Computed values

- CsPt4Ge3 (001) surface (P4/mmm): r2SCAN+rVV10 work function 1.31 eV
- Y3Cu4Si4 (001) surface (Pmmn): r²SCAN surface energy 0.84 J/m2
- kyawthuite (BiSbO4) (C2/c): r2SCAN+rVV10 bulk modulus 111 GPa
- TiCoCu2 (Pmmn), (211) surface: r²SCAN work function 4.33 eV